[r²SCAN+rVV10] C18H12Br5Fe2N6S6 (R3, no. 146): volume = 14.9 Å³/atom
[r²SCAN] ScPdAgZn (F-43m, no. 216): electrons per atom (filled shells, Zn 3d) = 10, band centre from the Fermi level (filled shells, Zn 3d) = -7.32 eV
[r²SCAN] CaLaZnSi3 (Fmmm, no. 69): mean Bader charge (Ca) = 1.37 e, mean Bader charge (La) = 1.38 e, mean Bader charge (Zn) = -0.39 e, mean Bader charge (Si) = -0.79 e
[r²SCAN+U] Zn2VO(PO4)2 (I4cm, no. 108): shear modulus = 27.2 GPa, Young's modulus = 73.2 GPa, Poisson ratio = 0.35, density = 3.58 g/cm³, hydrostatic bulk modulus = 77.8 GPa, universal anisotropy index = 2.9